DFT results

Q: What does GGA-PBEsol give for AlB2-type NbB2 (+1.2% biaxial strain parallel to (0001))?
A: The lowest zone-centre optic mode frequency (negative when imaginary) is 426.8 cm^-1.

Q: What does vdW-DF-cx give for rock-salt LaAs (+1.5% biaxial strain parallel to (001))?
A: The theoretical band gap is 0.00 eV.

Q: What does GGA-PBE give for monoclinic Sc2InAlGaN5 (space group #8) (+3% biaxial strain parallel to (001))?
A: The unit-cell edge length a is 10.59 Å, the b-axis length is 3.206 Å, the c-axis length is 7.703 Å, the ρ is 5.421 g cm⁻³, the average nearest-neighbor distance ⟨d_NN⟩ is 2.119 Å and the minimum first-shell distance around Ga is 2.024 Å.

Task: estimate the r²SCAN+D3(BJ) result for K6HgTe4 (space group P63mc).
Answer: harmonic mean of the directional hole effective masses 0.869 m_e